| crystal | symmetry | case | experiment | method | remark | result |
|---|---|---|---|---|---|---|
| wurtzite MgTe (10-10) surface | - | 11.9 Å film | - | PBEsol+D3 | - | ionization potential (IP) 5.8 eV |
| CdZnS2 | P3m1 | Te substituting for S (next to 1 Cd and 3 Zn), 1 in 18 | - | DFT (r2SCAN) | - | substitution energy 0.7 eV |
| CdMnTe2 (100) surface | Pmn2_1 | 6.9 Å film | - | DFT (PBE) | not the ground state | CBM depth below vacuum 4.3 eV |
| ordered Ga1.5Al0.5NP | P3m1 | O_{N} center (next to 3 Al and 1 Ga), 1 in 8 | - | DFT (PBEsol) | - | substitution energy -1.5 eV |
| zinc-blende GaN | F-43m | (110) surface, 9.7 Å film | GaN (P63mc): ionisation energy = 7.5 eV (p-type; sum of electron affinity and band gap) | PBE+D3(BJ) | - | ionization potential (IP) 5.7 eV |
| Sn3SiGe4 | P-43m | neutral Cu interstitial, 32-atom cell | - | rev-vdW-DF2 | - | near-Fermi-level density of states (DOS, window half-width ≈ 0.4 eV) 0.150 states/eV per atom |
| PbSnO2 | P4mm | freestanding sheet, 3 layers | - | HSE06@PBE | doubtful | ionization potential (IP) 6.0 eV |
| Pb2CSe2 | I-4m2 | As_{C} center, 1 in 5 | - | revPBE+D3(BJ) | doubtful: it includes the strain energy of another functional's geometry | substitution energy -2.3 eV |
| NiCu6 | C2/m | - | - | WC | - | calculated band gap 0.0 eV |
| L12-ordered Fe3Pd (111) surface | - | 8.5 Å film | - | SevenNet-l3i5 (machine-learned potential) | - | specific surface energy 1.5 J/m2 |
| ordered SnTe0.25S0.75Se | P3m1 | - | - | revPBE+D3(BJ) | doubtful: it relaxed to a cell whose proportions differ from the given one's by over 8% | CBM effective mass 0.32 mₑ |
| TiAl | P-6m2 | Pb_{Al} center, 1 in 18 | - | SevenNet-0 (machine-learned potential) | - | substitution energy 1.0 eV |